Computed values

Task: estimate the N12 result for Hf2MnIr [#123].
Answer: electronic DOS in a window of about ±0.4 eV centered on the Fermi energy 0.439 states/eV per atom

Q: What does r2SCAN give for boron substituting for carbon (B_{C}) in Co3GaC [#221] (sublattice concentration 1/7)?
A: The electronic DOS in a window of about ±0.4 eV centered on the Fermi energy is 0.722 states/eV per atom.

Q: What does r2SCAN give for Pd substituting for Ni in Hf2ZrNi [P4/mmm] (1 in 8)?
A: The substitution energy is -0.50 eV.

Q: What does LAK give for Hf2PtAl2 [P4/mbm]?
A: The electronic DOS in a window of about ±0.4 eV centered on the Fermi energy is 0.337 states/eV per atom.

Task: estimate the PBEsol result for Mg3LaY2Ir3(010) [#38] (6.3 Å thick layer).
Answer: surface energy γ 1.40 J/m^2

Q: What does HSE06 give for lutetium substituting for yttrium (Lu_{Y}) in tetragonal yttrium dicarbide (sublattice concentration 1/8)?
A: The electronic DOS in a window of about ±0.4 eV centered on the Fermi energy is 0.216 states/eV per atom.

Task: estimate the PBEsol result for Sc3RhAl3Sn2(10-10) [#189] (6.0 Å thick layer).
Answer: surface energy γ 1.24 J/m^2

Task: estimate the HSE06 result for Cu4Mg2SiGeSe4S4 [#38].
Answer: calculated electronic band gap 1.91 eV

Q: What does HSE12+SOC give for an ultrathin sheet of ZnSbI [#63] (1 ML)?
A: The calculated minimum vertical band gap is 1.626 eV.

Task: estimate the PBEsol result for KRbU2O6 [#225].
Answer: bulk elastic modulus 142 GPa

Task: estimate the r2SCAN+rVV10 result for ZnMoF6(11-20) [#148] (13.0 Å thick layer).
Answer: magnetic moment 0.25 μB/atom

Q: What does PET-OMat-S (machine-learned potential) give for Ba3CaMg4P4H4 [I4mm]?
A: The G_VRH is 23.23 GPa, the Young's modulus (Voigt–Reuss–Hill average) is 58.05 GPa, the highest Γ-point phonon frequency of the simulation cell is 925.8 1/cm, the mixing enthalpy with respect to P4/nmm BaMgPH and P4/nmm CaMgPH is 8.491 meV/atom, the Hill-averaged Poisson ratio is 0.249 and the longitudinal sound velocity vl (polycrystalline) is 4.594 km/s.

Q: What does MS-PBEl give for TaSeS [#8] (remark: doubtful: it includes the strain energy of another functional's geometry)?
A: The mixing enthalpy with respect to R-3m TaS2 and R-3m TaSe2 is -1.069 meV/atom.

Q: What does r2SCAN give for a neutral missing rhodium atom (V_{Rh}) (14-fold site) in Rh3Ga4 [#166] (28 atoms per supercell)?
A: The average nearest-neighbor outward relaxation at the defect site is -0.015 Å and the displacement d_max of the most displaced host atom is 0.078 Å.

Task: estimate the PET-OMAD-S (machine-learned potential) result for MgPd2Zn(110) [#123] (6.2 Å thick layer).
Answer: surface energy γ 1.28 J/m^2

Q: What does PBEsol give for Zr3Fe2Cu2P4 [#164]?
A: The electronic DOS in a window of about ±0.4 eV centered on the Fermi energy is 0.489 states/eV per atom.

Q: What does PBEsol give for a neutral Ba vacancy in BaMgGe [P213] (24-atom cell)?
A: The calculated largest eigenvalue gap in the neighborhood of the Fermi level is 0.458 eV and the calculated energy of the lowest unoccupied state relative to the highest occupied state is 0.000 eV.

Task: estimate the r2SCAN result for Ru2IrCo(11-20) [#187] (5.3 Å thick layer).
Answer: surface energy γ 3.00 J/m^2

Q: What does r2SCAN+SOC give for ScZrRuIr [#216] (remark: doubtful)?
A: The mean Fermi speed is 3.408 10⁵ m/s.

Task: estimate the vdW-DF2 result for Ta5Ru6Cu [Immm].
Answer: electronic DOS in a window of about ±0.4 eV centered on the Fermi energy 0.760 states/eV per atom

Task: estimate the LDA result for tellurium substituting for sulfur (Te_{S}) (site 3 of 5) in Hf2Sn2S5Se3 [#6] (20% Te-doped).
Answer: calculated energy of the lowest unoccupied state relative to the highest occupied state 0.000 eV

Task: estimate the r2SCAN result for Mo2As3 [#11].
Answer: electronic DOS in a window of about ±0.2 eV centered on the Fermi energy 0.426 states/eV per atom

Task: estimate the N12 result for Ba3Sr2Nb4O15 [#156] (remark: doubtful).
Answer: harmonic average of the effective mass of holes over crystal directions 1.784 m₀

Task: estimate the HISS result for the (110) surface of V2AgO6 [P-1] (9.9 Å film).
Answer: electron affinity χ 5.89 eV